First-principles data

## W3MoS6Se2 [No. 44], ε_biax = -1% in the (010) plane
GFN1-xTB (tight binding) results
remark: doubtful
electron effective mass m*: 0.95 mₑ

## Ga2SeS, isolated sheet, uniaxial strain of +1% parallel to the shortest primitive vector
revTPSS results
electron effective mass m*: 0.20 mₑ

## BaSnGe3O9 [P-6c2], +3.6% biaxial strain in the (10-10) plane, other dimensions held
DFT (PBEsol) results
electron effective mass m*: 0.36 mₑ

## Mg2Cd2CaZnS6 [No. 8]
DFT (r2SCAN) results
electron effective mass m*: 0.24 mₑ

## MgCl2 (magnesium chloride) [No. 136], ε_biax = -2% in the (001) plane
DFT (PBEsol) results
electron effective mass m*: 0.36 mₑ

## YInSc2O6 [R32]
DFT (PBEsol) results
electron effective mass m*: 0.42 mₑ

## barium strontium hafnium oxide BaSrHf2O6 [No. 123], +2% [110] uniaxial strain, lateral dimensions fixed
RPBE results
electron effective mass m*: 0.51 mₑ

## Ga4Se3S, isolated sheet
DFT (PBEsol) results
electron effective mass m*: 0.20 mₑ

## scandium indium nitride ScInN2 [No. 123]
DFT (PBE) results
electron effective mass m*: 0.09 mₑ

## cadmium zinc telluride CdZnTe2 [No. 160]
DFT (PBEsol) results
electron effective mass m*: 0.07 mₑ

## InSi2TaO8 [I-4m2], on the lattice of BiSi2TaO8
DFT (PBE) results
electron effective mass m*: 1.63 mₑ

## β-germanium nitride [No. 176], uniaxially strained by +2.25% along [1-100]
DFT (LDA) results
electron effective mass m*: 0.25 mₑ

## yttrium scandium aluminum oxide Y2ScAlO6 [No. 123]
DFT (PBE) results
electron effective mass m*: 0.50 mₑ

## GeSi3O8 [No. 12]
DFT (PBEsol) results
electron effective mass m*: 0.44 mₑ

## YAl3N4 [Cmmm]
DFT (PBE) results
electron effective mass m*: 0.36 mₑ

## ZrTiO4 [Cmmm], -2% biaxial strain in the (001) plane
DFT (PBEsol) results
remark: doubtful
electron effective mass m*: 0.95 mₑ